{"formula": "vanadium niobium nitride (VNbN)", "sg": "#156", "xc": "MACE-MPA-0 (machine-learned potential)", "formation energy [eV/atom]": -0.84}
{"formula": "Ni2PAsS2", "sg": "#4", "xc": "PET-OMat-S (machine-learned potential)", "formation energy [eV/atom]": -0.35}
{"formula": "TaNb2CN2", "sg": "#8", "xc": "PBEsol", "remark": "doubtful: it includes the strain energy of another functional's geometry", "formation energy [eV/atom]": -1.00}
{"formula": "platinum telluride (PtTe)", "sg": "#225", "xc": "PBE+D3(BJ)", "formation energy [eV/atom]": -0.20}
{"formula": "Pt3Se4Te2", "sg": "#156", "xc": "optB88-vdW", "formation energy [eV/atom]": -0.29}
{"formula": "ordered SnS0.75Se1.25", "sg": "#156", "xc": "r2SCAN", "remark": "doubtful: it includes the strain energy of another functional's geometry", "formation energy [eV/atom]": -0.11}
{"formula": "tungsten tin sulfide (W2SnS6)", "sg": "#156", "xc": "LDA", "formation energy [eV/atom]": -0.69}
{"formula": "AgAuCu2In8 intermetallic", "sg": "#89", "xc": "PBE", "remark": "doubtful: it includes the strain energy of another functional's geometry", "formation energy [eV/atom]": -0.01}
{"formula": "Mg2ZrTiO6", "sg": "P4/mmm", "xc": "AM05", "remark": "doubtful: it includes the strain energy of another functional's geometry", "formation energy [eV/atom]": -2.58}
{"formula": "Ga3PAs2", "sg": "#31", "xc": "WC", "formation energy [eV/atom]": -0.34}
{"formula": "WNi4", "sg": "I4/m", "xc": "PBE", "remark": "doubtful: it includes the strain energy of another functional's geometry", "formation energy [eV/atom]": -0.10}
{"formula": "ordered GeS1.25Te0.25Se0.5", "sg": "#8", "xc": "PET-MAD-S 1.6 (machine-learned potential)", "formation energy [eV/atom]": -0.17}